## initially bare β-Si3N4(10-10) surface after substitution of 3 Cl for each of 4.5 N atoms per nm², cell area 1.32 nm²
r²SCAN+rVV10 results
remark: a rebuilt layer, which a real surface needn't reach; from a provisional projection
⟨ICOHP⟩ of intact Si–N back bonds, before modification, surface Si sites taking up 1 added Cl: -9.62 eV
mean ICOHP of remaining silicon–nitrogen back bonds after the modification at surface Si attached to 1 added Cl: -8.03 eV